Calculated properties

According to SCAN, CuIn2Te4 [I-4] has a density of states within about 0.2 eV of the Fermi level of 0.498 states/eV per atom.
According to PW91, Co₃Pd [P6̄m2, hexagonal] has a density of states within about 0.2 eV of the Fermi level of 1.023 states/eV per atom, a mean Fermi velocity of 2.895 10⁵ m/s, a spin polarisation near the Fermi level of -69.47 % and a largest spin moment on one atom of 1.834 μB.
According to DFT-PBEsol, FePt₂Ni [P4/mmm, tetragonal] (biaxial ε_∥ = +1%, (110) plane) (remark: doubtful) has a density of states within about 0.2 eV of the Fermi level of 0.823 states/eV per atom and a mean Fermi velocity of 3.336 10⁵ m/s.
At the DFT-PBEsol level, Pt₃In₅Al [P3m1, trigonal] (-1% [0001] uniaxial strain) shows a density of states within about 0.2 eV of the Fermi level of 0.383 states/eV per atom and a uniaxial stress, positive in tension of -0.938 GPa.
At the DFT-PBEsol level, WCu [P4/nmm, tetragonal] (lattice fixed to that of TiCu) shows a density of states within about 0.2 eV of the Fermi level of 0.689 states/eV per atom and a mean Fermi velocity of 3.520 10⁵ m/s.
At the WC level, Au₄NI [I4̄m2, tetragonal] shows a density of states within about 0.2 eV of the Fermi level of 0.150 states/eV per atom.
At the vdW-DF-cx level, FeCoPdCu [Pmmm, orthorhombic] shows a density of states within about 0.2 eV of the Fermi level of 0.816 states/eV per atom, a mean Fermi velocity of 3.001 10⁵ m/s, a spin polarisation near the Fermi level of -63.96 % and a largest spin moment on one atom of 2.889 μB.
According to DFT-r2SCAN, Mo₂CoPtSi₂ [R3̄m, rhombohedral] has a density of states within about 0.2 eV of the Fermi level of 0.767 states/eV per atom.
At the DFT-PBE level, Mn₆AgZnN₂ [P4/mmm, tetragonal] (+3% [110] uniaxial strain) shows a density of states within about 0.2 eV of the Fermi level of 0.844 states/eV per atom, a spin polarisation near the Fermi level of -12.07 % and a largest spin moment on one atom of 2.554 μB.
At the DFT-PBEsol level, PbCdTe₂ [R3̄m, rhombohedral] (remark: doubtful) shows a density of states within about 0.2 eV of the Fermi level of 0.106 states/eV per atom.
At the DFT-PBEsol level, Hf2V2CN3 [C2/m] (+1% biaxial strain in the (100) plane) shows a density of states within about 0.2 eV of the Fermi level of 0.515 states/eV per atom, an energy relative to the unstrained cell of 3.389 meV/atom and a mean in-plane stress, positive in tension of 5.191 GPa.
At the DFT-r2SCAN level, Pt₄GeV [P6̄m2, hexagonal] (biaxial ε_∥ = +2.4%, (0001) plane) (remark: doubtful: the average over energy may be far from the value at the Fermi level itself, and can even change the other way) shows a density of states within about 0.2 eV of the Fermi level of 0.825 states/eV per atom.